First-principles data

With r2SCAN, we obtain for Mg6IrAg2 in P-3m1 a lightness (L*) of 88, a CIELAB a* of 1, a yellowness (b*) of 1 and a CIELAB chroma of 2. With r2SCAN, we obtain for Zr8O3N2 in C2/m a lightness (L*) of 74, a CIELAB a* of 0.00, a yellowness (b*) of 2 and a CIELAB chroma of 2. Calculations on PdAu6Al2 in C2/m with r2SCAN yield a lightness (L*) of 82, a CIELAB a* of 5, a yellowness (b*) of 8 and a CIELAB chroma of 10. With r2SCAN+rVV10, we obtain for Y3GeTe2 in Immm a lightness (L*) of 65, a CIELAB a* of -1, a yellowness (b*) of 3 and a CIELAB chroma of 3. Calculations on LaSc2 in P-3m1 with r2SCAN yield a lightness (L*) of 85, a CIELAB a* of 1, a yellowness (b*) of 1 and a CIELAB chroma of 1. Calculations on Cs3AgPo in P63/m with r2SCAN+rVV10 yield a lightness (L*) of 48, a CIELAB a* of -5, a yellowness (b*) of -7 and a CIELAB chroma of 9. Calculations on Ta3CuAl2C in Fd-3m with r2SCAN yield a lightness (L*) of 76, a CIELAB a* of -4, a yellowness (b*) of 7 and a CIELAB chroma of 8. With r2SCAN, we obtain for Ti2Au6Zn in C2/m a lightness (L*) of 76, a CIELAB a* of 2, a yellowness (b*) of -3 and a CIELAB chroma of 4. With r2SCAN, we obtain for La3Pd2Ag3 in Cmcm a lightness (L*) of 76, a CIELAB a* of -1, a yellowness (b*) of 8 and a CIELAB chroma of 8. With r2SCAN, we obtain for ReTcO6 in Fm-3m a lightness (L*) of 42, a CIELAB a* of 11, a yellowness (b*) of -37 and a CIELAB chroma of 38. With r2SCAN, we obtain for Rh2ZrSn in Pmmn a lightness (L*) of 76, a CIELAB a* of -2, a yellowness (b*) of -1 and a CIELAB chroma of 2. Calculations on Pd6As2Se in C2/m with r2SCAN yield a lightness (L*) of 79, a CIELAB a* of 1, a yellowness (b*) of 4 and a CIELAB chroma of 4. With r2SCAN, we obtain for YMgPt4Ga2 in R-3m a lightness (L*) of 84, a CIELAB a* of -2, a yellowness (b*) of 11 and a CIELAB chroma of 11. With r2SCAN, we obtain for TiIrGa5 in P4/mmm a lightness (L*) of 77, a CIELAB a* of -2, a yellowness (b*) of 3 and a CIELAB chroma of 4. With r2SCAN, we obtain for Ba2Au2Sn3 in Cmcm a lightness (L*) of 78, a CIELAB a* of -4, a yellowness (b*) of 4 and a CIELAB chroma of 6. Calculations on Ti2Co2RhIrSi2 in P-4m2 with r2SCAN yield a lightness (L*) of 74, a CIELAB a* of 1, a yellowness (b*) of -6 and a CIELAB chroma of 6. With r2SCAN, we obtain for Ca3Ni2Cu2As4 in P-3m1 a lightness (L*) of 63, a CIELAB a* of 2, a yellowness (b*) of -6 and a CIELAB chroma of 6. With r2SCAN, we obtain for HfTa2Ga in Cmcm a lightness (L*) of 77, a CIELAB a* of 2, a yellowness (b*) of 7 and a CIELAB chroma of 8. With r2SCAN, we obtain for ZrRuGa5 in P4/mmm a lightness (L*) of 74, a CIELAB a* of 5, a yellowness (b*) of 1 and a CIELAB chroma of 5. With r2SCAN, we obtain for Ba2RhPt3As4 in P-4m2 a lightness (L*) of 71, a CIELAB a* of 4, a yellowness (b*) of 9 and a CIELAB chroma of 10. Calculations on PdPtCu2 in P4/mmm with r2SCAN yield a lightness (L*) of 83, a CIELAB a* of -1, a yellowness (b*) of 7 and a CIELAB chroma of 7. With r2SCAN, we obtain for Ta2Co3Rh3 in Pmmm a lightness (L*) of 83, a CIELAB a* of -1, a yellowness (b*) of 0.00 and a CIELAB chroma of 1. With r2SCAN, we obtain for Sc4Au3Sn in R-3m a lightness (L*) of 68, a CIELAB a* of 0.00, a yellowness (b*) of -6 and a CIELAB chroma of 6. With r2SCAN, we obtain for YNbAl4 in F-43m a lightness (L*) of 80, a CIELAB a* of 0.00, a yellowness (b*) of 1 and a CIELAB chroma of 1. Calculations on Mg2Rh2Si in P4/mbm with r2SCAN yield a lightness (L*) of 76, a CIELAB a* of 0.00, a yellowness (b*) of 4 and a CIELAB chroma of 4. Calculations on Y4CoAg in F-43m with r2SCAN yield a lightness (L*) of 80, a CIELAB a* of 4, a yellowness (b*) of -5 and a CIELAB chroma of 6. With r2SCAN, we obtain for Sc4SiCBi in Cmcm a lightness (L*) of 72, a CIELAB a* of -1, a yellowness (b*) of 3 and a CIELAB chroma of 3. Calculations on CaCu2Al2 in I4/mmm with r2SCAN yield a lightness (L*) of 86, a CIELAB a* of -2, a yellowness (b*) of 8 and a CIELAB chroma of 9. Calculations on BaZn2AlSi in I4mm with r2SCAN yield a lightness (L*) of 76, a CIELAB a* of 1, a yellowness (b*) of -4 and a CIELAB chroma of 4. With r2SCAN, we obtain for Ta4NbGe3 in I4/mcm a lightness (L*) of 78, a CIELAB a* of 2, a yellowness (b*) of 1 and a CIELAB chroma of 2. With r2SCAN, we obtain for Y2RhSi3 in Fmmm a lightness (L*) of 73, a CIELAB a* of 4, a yellowness (b*) of 2 and a CIELAB chroma of 5. With r2SCAN+rVV10, we obtain for NiAu3Bi8 in R-3 a lightness (L*) of 87, a CIELAB a* of -1, a yellowness (b*) of 2 and a CIELAB chroma of 2.